Calculated properties

Calculations on a (100)-oriented film of Ag3Sn (about 9 Å thick ({11-20} on the underlying hexagonal axes), with Pd for the outermost Ag) with N12 yield a work function of 4.2 eV.
Calculations on a (110) slab of CuAl4 (I4/mmm) (8.0 Å film) with LDA (remark: doubtful: it includes the strain energy of another functional's geometry) yield a surface energy per unit area of 1.2 J m-2.
Calculations on a (101) slab of NaPoSe2 (I41/amd) (5.3 Å film) with r2SCAN+D3(BJ)+SOC (remark: doubtful: it includes the strain energy of another functional's geometry) yield a surface energy per unit area of 0.4 J m-2.
Calculations on Pt7Ag4 (C2/m) with PET-OMAD-S (machine-learned potential) (remark: without LO-TO splitting) yield a highest phonon wavenumber at q = 0 (without LO–TO splitting) of 197 cm^-1.
Calculations on a P dopant on an O site (site 4 of 4) in Ba3Sr4O7 (Immm) (1 in 14) with r2SCAN+D3(BJ) yield a calculated HOMO-LUMO gap of 0.833 eV.
With HSE, we obtain for a neutral B-on-P antisite defect (site 1 of 7) in Ga4Al2BP7 (R3m) (56-atom cell) a calculated largest Eg near the Fermi energy of 0.845 eV and a calculated HOMO-LUMO gap of 0.000 eV.
With HSE, we obtain for a neutral missing Sb atom (site 4 of 4) in Ga2Al5Sb7 (I-4m2) (28-atom cell, from the pure elements) (remark: doubtful: it includes the strain energy of another functional's geometry) an E_f of 3.6 eV.
Calculations on HfZrTaWSi2 (Pmn21) with MACE-MPA-0 (machine-learned potential) yield a transverse elastic wave velocity in the polycrystal of 3.100 km/s and a Debye temperature (elastic) of 398.1 K.
Calculations on an Au dopant on a Pd site in Hf4PdGa (P4/mcc) (1 in 4) with r2SCAN+D3(BJ)-ATM yield a DOS near EF (about ±0.4 eV) of 0.954 states/eV per atom.
With HSE, we obtain for a C dopant on a Se site in rock-salt MgSe (Fm-3m) (1 in 27) (remark: doubtful) a calculated largest Eg near the Fermi energy of 1.083 eV and a calculated HOMO-LUMO gap of 1.083 eV. When undoped MgSe (zinc blende, F-43m) is measured, the band gap is 4.05 eV (300 K).
With GGA-PBEsol, we obtain for a neutral missing Ga atom (site 2 of 5) in Ga5N3P2 (R3m) (30-atom cell) a DOS near EF (about ±0.4 eV) of 0.261 states/eV per atom.
Calculations on a neutral Se vacancy (site 2 of 5) in Hf4SnSe10 (C2/m) (30-atom cell, from the pure elements) with r2SCAN+D3(BJ) yield an E_f of 2.7 eV.
Calculations on a neutral missing O atom in calcite-type FeBO3 (R-3c) (40-atom cell) with r2SCAN+rVV10 yield a total spin magnetic moment of the cell of 0.010 μB and a largest on-site spin moment of 3.902 μB.
Calculations on ZrRhAl5 (P4/mmm) with MS-PBEl (remark: doubtful: it includes the strain energy of another functional's geometry) yield a ΔHf of -0.6 eV/atom.
Calculations on a (101) film of Nb2Cu (about 8 Å thick) with r²SCAN yield a calculated energy band gap of 0.0 eV.
Calculations on ordered SnS0.5Se1.5 (P3m1) with PBEsol+D3 yield a calculated largest Eg near the Fermi energy of 0.560 eV and a calculated HOMO-LUMO gap of 0.560 eV.